formula	symmetry	system	theory	result
Ga3Al4As7	R3m	-	HISS+SOC	theoretical Eg^dir 2.124 eV
Na2LiRhH6	P-3m1	+1.6% biaxial strain parallel to (0001), zero out-of-plane strain	RS-DDH	theoretical Eg^dir 5.788 eV
Mg2CuGaTe4	I-42m	-	MS2	theoretical Eg^dir 1.208 eV
LuAgSSe	R-3m	-	HSE06	theoretical Eg^dir 2.360 eV; hole effective mass (harmonic mean over directions) 0.975 m_e
MgZrN2	R-3m	at 15 GPa	rSCAN	theoretical Eg^dir 2.337 eV
PbLaKSeTe2	Cmcm	-	WC	theoretical Eg^dir 1.006 eV
MgHg2ZnSe4	P-42m	-	HSE06	theoretical Eg^dir 1.181 eV; hole effective mass (harmonic mean over directions) 0.233 m_e
Lu5YO9	P31m	-	OFR2	theoretical Eg^dir 4.077 eV